DFT results

Task: estimate the PBEsol result for AuPb₃ (I-42m, tetragonal).
Answer: bulk elastic modulus 59 GPa

Task: estimate the PBEsol result for double perovskite Sr₂CaTeO₆.
Answer: bulk elastic modulus 117 GPa